Simulation summary

SrPd2Sb2 [P4/nmm], (100) surface, 11.6 Å film; DFT-HSE06; calculated VBM–CBM gap: 0.00 eV [expt.: bulk SrPd2Sb2 (CaBe2Ge2 type, P4/nmm): band gap = 0 eV (a metal, no gap)]
Ag$_{6}$Sr$_{2}$Ba [No. 191]; HISS; electronic DOS in a window of about ±0.2 eV centered on the Fermi energy: 0.325 states/eV per atom
NiAs-type TiSe, zinc on the titanium site (ZnTi), 1 out of 18; DFT-HSE06; substitution energy E$_{sub}$: 2.28 eV
Ti4Nb3Pt2 [P-3m1], neutral H interstitial, 36-atom cell, from the pure elements; DFT-HSE06 (remark: doubtful: it includes the strain energy of another functional's geometry); defect formation enthalpy ΔH$_{f}$: -0.46 eV
W$_{2}$NbZrN$_{4}$ [No. 187]; DFT-PBEsol; lowest zone-center optical phonon frequency (negative if imaginary): 80.70 cm-1
PbLaSbO$_{6}$ [No. 149]; SevenNet-l3i5 (machine-learned potential); lowest zone-center optical phonon frequency (negative if imaginary): 83.01 cm-1
Al$_{2}$MgO$_{4}$ [No. 63], manganese on the magnesium site (MnMg), 1 out of 6; DFT-HSE06; calculated largest gap near E$_{F}$: 5.223 eV; calculated energy separation between the highest filled and lowest empty states: 5.223 eV; cell spin magnetic moment: 5 μB; highest spin magnetic moment among all atomic sites: 4.350 μB
AuTiZr$_{2}$ (110) surface [No. 123], film thickness 8.8 Å; DFT (LDA); work function Φ: 4.09 eV